DFT results

With GGA-PBEsol, we obtain for H<sub>4</sub>NiPtRb<sub>4</sub> (P4/mmm) (remark: doubtful: the gap is so narrow that the bands may be crossed or inverted) a calculated band gap of 0.12 eV.
Calculations on ordered Ga<sub>2</sub>S<sub>1.5</sub>Te<sub>1.5</sub> (C2/m) (at the lattice parameters of Sb<sub>4</sub>S<sub>3</sub>Te<sub>3</sub>) with DFT-LDA yield a calculated band gap of 0.00 eV.